First-principles data

At the r2SCAN level, γ-TaNO shows an average distance between Ta and its 6 nearest neighbours of 2.056 Å.
At the r2SCAN level, M'-TaLuO4 in P2/c, No. 13 shows an average distance between Ta and its 6 nearest neighbours of 2.015 Å.
At the r2SCAN level, K2TaNbO6 in Imm2 shows an average distance between Ta and its 6 nearest neighbours of 2.004 Å.